DFT results

Q: What does r²SCAN give for HfGeSe [P4/nmm]?
A: The E_p,mid/E_p,max of the three principal plasma energies is 1, the integrated solar absorptance A_sol of an optically flat surface is 54 %, the luminous transmittance in daylight (200 nm film) is 0.00 %, the −ε′/ε″ (555 nm) is 0.00, the R at 555 nm is 42 % and the absolute reflectance anisotropy between polarizations at 555 nm is 5 points.

Task: estimate the r²SCAN result for Y3Si2 [P4/mbm].
Answer: E_p,mid/E_p,max of the three principal plasma energies 1, integrated solar absorptance A_sol of an optically flat surface 52 %, luminous transmittance in daylight (10 nm film) 27 %, −ε′/ε″ (633 nm) 0.00, R at 633 nm 44 % and absolute reflectance anisotropy between polarizations at 633 nm 4 points

Task: estimate the r²SCAN+rVV10 result for Nb2Se [C2/m].
Answer: E_p,mid/E_p,max of the three principal plasma energies 0.89, integrated solar absorptance A_sol of an optically flat surface 43 %, luminous transmittance in daylight (10 nm film) 22 %, −ε′/ε″ (633 nm) 0.00, R at 633 nm 53 % and absolute reflectance anisotropy between polarizations at 633 nm 4 points

Task: estimate the r²SCAN result for HoMn2Ge2 [I4/mmm].
Answer: E_p,mid/E_p,max of the three principal plasma energies 0.82, integrated solar absorptance A_sol of an optically flat surface 53 %, luminous transmittance in daylight (200 nm film) 0.00 %, −ε′/ε″ (555 nm) 0.00, R at 555 nm 46 % and absolute reflectance anisotropy between polarizations at 555 nm 3 points

Task: estimate the r²SCAN result for VMoAs2 [Pmc21].
Answer: E_p,mid/E_p,max of the three principal plasma energies 0.92, integrated solar absorptance A_sol of an optically flat surface 47 %, luminous transmittance in daylight (200 nm film) 0.00 %, −ε′/ε″ (555 nm) 0.00, R at 555 nm 47 % and absolute reflectance anisotropy between polarizations at 555 nm 3 points

Q: What does r²SCAN give for ZnNi2O3(O2) [C2/m] (remark: only rough, in a semimetal)?
A: The E_p,mid/E_p,max of the three principal plasma energies is 0.66.

Task: estimate the r²SCAN result for Y4Co4Ga [C2/m].
Answer: E_p,mid/E_p,max of the three principal plasma energies 0.63, integrated solar absorptance A_sol of an optically flat surface 44 %, luminous transmittance in daylight (10 nm film) 24 %, −ε′/ε″ (633 nm) 0.00, R at 633 nm 54 % and absolute reflectance anisotropy between polarizations at 633 nm 5 points

Q: What does r²SCAN+rVV10 give for MnAu8 [I4/mmm]?
A: The E_p,mid/E_p,max of the three principal plasma energies is 0.94, the integrated solar absorptance A_sol of an optically flat surface is 26 %, the luminous transmittance in daylight (10 nm film) is 42 %, the −ε′/ε″ (1550 nm) is 2.48, the R at 1550 nm is 93 % and the absolute reflectance anisotropy between polarizations at 1550 nm is 1 points.